Calculated properties

Calculations on Mg2CdZnTe4 [R3m, rhombohedral] with GGA-PBEsol (remark: without LO-TO splitting) yield a highest-frequency Γ mode without LO–TO splitting of 258 cm⁻¹.
With r²SCAN+rVV10, we obtain for GeVTe3 [R-3] (on the lattice of GeCrTe3) (remark: without LO-TO splitting) a highest-frequency Γ mode without LO–TO splitting of 290 cm⁻¹.
With GGA-PBEsol, we obtain for YNi2Ga [R-3m, rhombohedral] (remark: without LO-TO splitting) a highest-frequency Γ mode without LO–TO splitting of 265 cm⁻¹.
Calculations on GeS2 [P21/c] with rVV10 (remark: without LO-TO splitting) yield a highest-frequency Γ mode without LO–TO splitting of 398 cm⁻¹.